Relaxed structures from a DFT study of AlH2(CH3O) adsorbed on Al-terminated D023-ZrAl3(110)

They can include metastable forms and reference structures, such as a clean host or a free molecule. Learned potentials proposed many of the starting structures, and made any amorphous part.

A slab (Al67CH5OZr18), relaxed in rev-vdW-DF2 with the first 48 atoms held:
92
Lattice="12.1265 0 0 -0.2084 12.1247 0 0 0 25" pbc="T T F"
Al 6.063 0 6
Al 0.993 1.01 6
Al 8.05 2.021 6
Al 2.979 3.031 6
Al 10.036 4.042 6
Al 4.966 5.052 6
Al -0.104 6.062 6
Al 6.952 7.073 6
Al 1.882 8.083 6
Al 8.938 9.094 6
Al 3.869 10.104 6
Al 10.925 11.114 6
Al 3.529 0.505 7.417
Zr 10.662 1.439 7.417
Zr 5.437 2.602 7.417
Al 0.444 3.537 7.417
Al 7.502 4.546 7.417
Zr 2.508 5.481 7.417
Zr 9.41 6.644 7.417
Al 4.416 7.579 7.417
Al 11.474 8.588 7.417
Zr 6.481 9.523 7.417
Zr 1.256 10.685 7.417
Al 8.389 11.62 7.417
Al 6.063 0 8.834
Al 0.993 1.01 8.834
Al 8.05 2.021 8.834
Al 2.979 3.031 8.834
Al 10.036 4.042 8.834
Al 4.966 5.052 8.834
Al -0.104 6.062 8.834
Al 6.952 7.073 8.834
Al 1.882 8.083 8.834
Al 8.938 9.094 8.834
Al 3.869 10.104 8.834
Al 10.925 11.114 8.834
Zr 3.451 0.581 10.25
Al 10.584 1.516 10.25
Al 5.515 2.525 10.25
Zr 0.522 3.46 10.25
Zr 7.423 4.623 10.25
Al 2.43 5.558 10.25
Al 9.488 6.567 10.25
Zr 4.495 7.502 10.25
Zr 11.396 8.665 10.25
Al 6.403 9.599 10.25
Al 1.334 10.608 10.25
Zr 8.467 11.543 10.25
Al 8.049 2.02 11.607
Al 10.039 4.044 11.571
Al -0.1 6.066 11.582
Al 1.88 8.079 11.582
Al 3.867 10.104 11.572
Al 5.857 12.123 11.614
Al 1.005 1.022 11.716
Al 2.969 3.014 11.715
Al 4.982 5.063 11.717
Al 6.939 7.061 11.717
Al 8.947 9.113 11.723
Al 10.905 11.105 11.721
Zr 10.663 1.457 13.047
Zr 5.456 2.583 13.044
Zr 9.422 6.651 13.044
Zr 1.249 10.671 13.045
Zr 2.516 5.469 13.062
Zr 6.459 9.52 13.052
Al 3.474 0.536 13.348
Al 0.52 3.468 13.419
Al 7.47 4.601 13.354
Al 4.481 7.501 13.407
Al 11.397 8.662 13.436
Al 8.383 11.617 13.413
Al 10.076 4.071 14.212
Al -0.096 6.069 14.232
Al 1.871 8.071 14.234
Al 3.836 10.047 14.21
Al 8.129 2.098 14.351
Al 5.765 12.038 14.367
Al 1.012 1.009 14.54
Al 2.995 3.008 14.542
Al 4.978 5.043 14.544
Al 6.949 7.049 14.542
Al 8.925 9.13 14.544
Al 10.884 11.125 14.54
Al 5.948 2.292 15.914
H 7.757 2.224 16.033
O 5.834 0.439 16.155
H 5.779 10.78 17.208
H 5.606 3.008 17.305
C 6.062 11.837 17.319
H 7.157 11.911 17.426
H 5.784 0.137 18.207

A slab (Al67CH5OZr18), relaxed in rev-vdW-DF2 with the first 48 atoms held:
92
Lattice="12.1265 0 0 -0.2084 12.1247 0 0 0 25" pbc="T T F"
Al 6.063 0 6
Al 0.993 1.01 6
Al 8.05 2.021 6
Al 2.979 3.031 6
Al 10.036 4.042 6
Al 4.966 5.052 6
Al -0.104 6.062 6
Al 6.952 7.073 6
Al 1.882 8.083 6
Al 8.938 9.094 6
Al 3.869 10.104 6
Al 10.925 11.114 6
Al 3.529 0.505 7.417
Zr 10.662 1.439 7.417
Zr 5.437 2.602 7.417
Al 0.444 3.537 7.417
Al 7.502 4.546 7.417
Zr 2.508 5.481 7.417
Zr 9.41 6.644 7.417
Al 4.416 7.579 7.417
Al 11.474 8.588 7.417
Zr 6.481 9.523 7.417
Zr 1.256 10.685 7.417
Al 8.389 11.62 7.417
Al 6.063 0 8.834
Al 0.993 1.01 8.834
Al 8.05 2.021 8.834
Al 2.979 3.031 8.834
Al 10.036 4.042 8.834
Al 4.966 5.052 8.834
Al -0.104 6.062 8.834
Al 6.952 7.073 8.834
Al 1.882 8.083 8.834
Al 8.938 9.094 8.834
Al 3.869 10.104 8.834
Al 10.925 11.114 8.834
Zr 3.451 0.581 10.25
Al 10.584 1.516 10.25
Al 5.515 2.525 10.25
Zr 0.522 3.46 10.25
Zr 7.423 4.623 10.25
Al 2.43 5.558 10.25
Al 9.488 6.567 10.25
Zr 4.495 7.502 10.25
Zr 11.396 8.665 10.25
Al 6.403 9.599 10.25
Al 1.334 10.608 10.25
Zr 8.467 11.543 10.25
Al 8.056 2.022 11.584
Al 10.032 4.036 11.586
Al 12.02 6.065 11.586
Al 1.887 8.081 11.563
Al 3.866 10.103 11.631
Al 5.857 12.122 11.571
Al 1.009 1.021 11.717
Al 2.981 3.031 11.695
Al 4.983 5.074 11.723
Al 6.93 7.065 11.728
Al 8.94 9.103 11.716
Al 10.905 11.104 11.714
Zr 5.46 2.602 13.039
Zr 9.408 6.624 13.044
Zr 1.25 10.652 13.022
Zr 10.674 1.433 13.078
Zr 2.497 5.493 13.053
Zr 6.463 9.544 13.063
Al 3.47 0.554 13.322
Al 7.437 4.612 13.421
Al 4.443 7.564 13.44
Al 11.377 8.642 13.36
Al 8.45 11.562 13.395
Al 0.527 3.463 13.46
Al 6.1 0.021 14.207
Al 8.068 2.026 14.235
Al 10.042 4.038 14.242
Al 12.009 6.062 14.237
Al 1.823 8.082 14.197
Al 3.892 10.164 14.406
Al 3.019 3.033 14.484
Al 4.978 5.078 14.543
Al 6.927 7.071 14.546
Al 8.937 9.097 14.529
Al 10.901 11.106 14.517
Al 1.018 0.978 14.665
Al 1.471 10.79 15.914
O 3.296 10.478 16.167
H 1.502 0.468 16.252
H 0.717 10.234 17.214
C 4.077 10.765 17.343
H 4.43 11.808 17.316
H 4.942 10.087 17.379
H 3.45 10.611 18.233

A slab (Al67CH5OZr18), relaxed in rev-vdW-DF2 with the first 48 atoms held:
92
Lattice="12.1265 0 0 -0.2084 12.1247 0 0 0 25" pbc="T T F"
Al 6.063 0 6
Al 0.993 1.01 6
Al 8.05 2.021 6
Al 2.979 3.031 6
Al 10.036 4.042 6
Al 4.966 5.052 6
Al -0.104 6.062 6
Al 6.952 7.073 6
Al 1.882 8.083 6
Al 8.938 9.094 6
Al 3.869 10.104 6
Al 10.925 11.114 6
Al 3.529 0.505 7.417
Zr 10.662 1.439 7.417
Zr 5.437 2.602 7.417
Al 0.444 3.537 7.417
Al 7.502 4.546 7.417
Zr 2.508 5.481 7.417
Zr 9.41 6.644 7.417
Al 4.416 7.579 7.417
Al 11.474 8.588 7.417
Zr 6.481 9.523 7.417
Zr 1.256 10.685 7.417
Al 8.389 11.62 7.417
Al 6.063 0 8.834
Al 0.993 1.01 8.834
Al 8.05 2.021 8.834
Al 2.979 3.031 8.834
Al 10.036 4.042 8.834
Al 4.966 5.052 8.834
Al -0.104 6.062 8.834
Al 6.952 7.073 8.834
Al 1.882 8.083 8.834
Al 8.938 9.094 8.834
Al 3.869 10.104 8.834
Al 10.925 11.114 8.834
Zr 3.451 0.581 10.25
Al 10.584 1.516 10.25
Al 5.515 2.525 10.25
Zr 0.522 3.46 10.25
Zr 7.423 4.623 10.25
Al 2.43 5.558 10.25
Al 9.488 6.567 10.25
Zr 4.495 7.502 10.25
Zr 11.396 8.665 10.25
Al 6.403 9.599 10.25
Al 1.334 10.608 10.25
Zr 8.467 11.543 10.25
Al 8.056 2.022 11.584
Al 10.032 4.036 11.586
Al 12.02 6.065 11.586
Al 1.887 8.081 11.563
Al 3.866 10.103 11.631
Al 5.856 12.122 11.57
Al 1.009 1.021 11.717
Al 2.981 3.031 11.695
Al 4.983 5.074 11.723
Al 6.93 7.065 11.728
Al 8.94 9.104 11.716
Al 10.905 11.104 11.714
Zr 5.46 2.602 13.038
Zr 9.408 6.624 13.044
Zr 1.25 10.652 13.022
Zr 10.674 1.433 13.078
Zr 2.497 5.494 13.053
Zr 6.463 9.544 13.064
Al 3.47 0.555 13.321
Al 7.437 4.613 13.421
Al 4.443 7.564 13.44
Al 11.377 8.642 13.36
Al 8.45 11.562 13.396
Al 0.527 3.464 13.46
Al 6.1 0.021 14.206
Al 8.069 2.026 14.235
Al 10.042 4.039 14.242
Al 12.01 6.063 14.237
Al 1.824 8.083 14.197
Al 3.892 10.164 14.407
Al 3.019 3.033 14.483
Al 4.978 5.078 14.543
Al 6.928 7.072 14.547
Al 8.938 9.098 14.529
Al 10.902 11.106 14.517
Al 1.018 0.978 14.664
Al 1.472 10.79 15.913
O 3.298 10.486 16.168
H 1.503 0.468 16.251
H 0.713 10.236 17.211
C 4.081 10.832 17.327
H 4.404 11.884 17.265
H 4.965 10.181 17.375
H 3.466 10.689 18.227

A slab (Al67CH5OZr18), relaxed in rev-vdW-DF2 with the first 48 atoms held:
92
Lattice="12.1265 0 0 -0.2084 12.1247 0 0 0 25" pbc="T T F"
Al 6.063 0 6
Al 0.993 1.01 6
Al 8.05 2.021 6
Al 2.979 3.031 6
Al 10.036 4.042 6
Al 4.966 5.052 6
Al -0.104 6.062 6
Al 6.952 7.073 6
Al 1.882 8.083 6
Al 8.938 9.094 6
Al 3.869 10.104 6
Al 10.925 11.114 6
Al 3.529 0.505 7.417
Zr 10.662 1.439 7.417
Zr 5.437 2.602 7.417
Al 0.444 3.537 7.417
Al 7.502 4.546 7.417
Zr 2.508 5.481 7.417
Zr 9.41 6.644 7.417
Al 4.416 7.579 7.417
Al 11.474 8.588 7.417
Zr 6.481 9.523 7.417
Zr 1.256 10.685 7.417
Al 8.389 11.62 7.417
Al 6.063 0 8.834
Al 0.993 1.01 8.834
Al 8.05 2.021 8.834
Al 2.979 3.031 8.834
Al 10.036 4.042 8.834
Al 4.966 5.052 8.834
Al -0.104 6.062 8.834
Al 6.952 7.073 8.834
Al 1.882 8.083 8.834
Al 8.938 9.094 8.834
Al 3.869 10.104 8.834
Al 10.925 11.114 8.834
Zr 3.451 0.581 10.25
Al 10.584 1.516 10.25
Al 5.515 2.525 10.25
Zr 0.522 3.46 10.25
Zr 7.423 4.623 10.25
Al 2.43 5.558 10.25
Al 9.488 6.567 10.25
Zr 4.495 7.502 10.25
Zr 11.396 8.665 10.25
Al 6.403 9.599 10.25
Al 1.334 10.608 10.25
Zr 8.467 11.543 10.25
Al 6.068 0 11.586
Al 8.051 2.024 11.573
Al 10.034 4.037 11.577
Al -0.105 6.058 11.588
Al 1.884 8.088 11.586
Al 3.867 10.103 11.586
Al 1.006 1.025 11.716
Al 2.983 3.032 11.698
Al 4.986 5.07 11.724
Al 6.934 7.052 11.722
Al 8.936 9.087 11.692
Al 10.912 11.103 11.71
Zr 5.464 2.591 13.046
Zr 2.503 5.506 13.04
Zr 9.419 6.618 13.046
Zr 6.458 9.524 13.039
Zr 10.661 1.436 13.071
Zr 1.252 10.693 13.065
Al 0.537 3.459 13.378
Al 7.452 4.594 13.429
Al 4.477 7.519 13.408
Al 11.415 8.625 13.405
Al 8.466 11.522 13.377
Al 3.465 0.579 13.453
Al 8.048 1.992 14.216
Al 10.067 4.031 14.221
Al -0.096 6.048 14.239
Al 1.88 8.095 14.242
Al 3.855 10.11 14.238
Al 5.857 12.116 14.234
Al 3.013 3.069 14.481
Al 4.984 5.069 14.539
Al 6.936 7.055 14.541
Al 8.916 9.062 14.476
Al 1.033 1.016 14.626
Al 10.937 11.036 14.609
Al 10.744 1.138 15.998
H 10.62 11.448 16.252
O 0.441 1.325 16.384
H 9.894 1.58 17.277
C 1.093 0.903 17.595
H 2.107 1.329 17.625
H 0.948 11.928 17.631
H 0.517 1.267 18.456

A slab (Al67CH5OZr18), relaxed in rev-vdW-DF2 with the first 48 atoms held:
92
Lattice="12.1265 0 0 -0.2084 12.1247 0 0 0 25" pbc="T T F"
Al 6.063 0 6
Al 0.993 1.01 6
Al 8.05 2.021 6
Al 2.979 3.031 6
Al 10.036 4.042 6
Al 4.966 5.052 6
Al -0.104 6.062 6
Al 6.952 7.073 6
Al 1.882 8.083 6
Al 8.938 9.094 6
Al 3.869 10.104 6
Al 10.925 11.114 6
Al 3.529 0.505 7.417
Zr 10.662 1.439 7.417
Zr 5.437 2.602 7.417
Al 0.444 3.537 7.417
Al 7.502 4.546 7.417
Zr 2.508 5.481 7.417
Zr 9.41 6.644 7.417
Al 4.416 7.579 7.417
Al 11.474 8.588 7.417
Zr 6.481 9.523 7.417
Zr 1.256 10.685 7.417
Al 8.389 11.62 7.417
Al 6.063 0 8.834
Al 0.993 1.01 8.834
Al 8.05 2.021 8.834
Al 2.979 3.031 8.834
Al 10.036 4.042 8.834
Al 4.966 5.052 8.834
Al -0.104 6.062 8.834
Al 6.952 7.073 8.834
Al 1.882 8.083 8.834
Al 8.938 9.094 8.834
Al 3.869 10.104 8.834
Al 10.925 11.114 8.834
Zr 3.451 0.581 10.25
Al 10.584 1.516 10.25
Al 5.515 2.525 10.25
Zr 0.522 3.46 10.25
Zr 7.423 4.623 10.25
Al 2.43 5.558 10.25
Al 9.488 6.567 10.25
Zr 4.495 7.502 10.25
Zr 11.396 8.665 10.25
Al 6.403 9.599 10.25
Al 1.334 10.608 10.25
Zr 8.467 11.543 10.25
Al 6.063 0.001 11.573
Al 8.053 2.023 11.582
Al 10.033 4.038 11.582
Al 12.019 6.06 11.571
Al 1.883 8.084 11.607
Al 3.871 10.102 11.614
Al 1.01 1.021 11.715
Al 2.968 3.019 11.716
Al 4.975 5.071 11.721
Al 6.932 7.063 11.723
Al 8.95 9.106 11.717
Al 10.914 11.098 11.717
Zr 5.451 2.609 13.044
Zr 2.49 5.479 13.047
Zr 9.403 6.631 13.044
Zr 1.275 10.667 13.044
Zr 10.674 1.432 13.062
Zr 6.483 9.545 13.052
Al 3.496 0.559 13.349
Al 0.514 3.462 13.418
Al 7.425 4.622 13.436
Al 4.418 7.584 13.413
Al 11.419 8.618 13.355
Al 8.468 11.556 13.407
Al 6.119 0.033 14.21
Al 8.061 2.032 14.234
Al 10.028 4.033 14.232
Al 11.993 6.021 14.212
Al 1.805 8.001 14.35
Al 3.953 10.193 14.367
Al 1.016 0.995 14.542
Al 2.981 3.012 14.54
Al 4.955 5.092 14.54
Al 6.915 7.085 14.544
Al 8.961 9.097 14.542
Al 10.933 11.102 14.544
Al 1.572 10.178 15.913
H 1.672 8.371 16.032
O 3.423 10.319 16.155
H 5.201 10.189 17.22
C 4.152 9.873 17.314
H 0.851 10.508 17.305
H 4.108 8.775 17.392
H 3.705 10.325 18.21
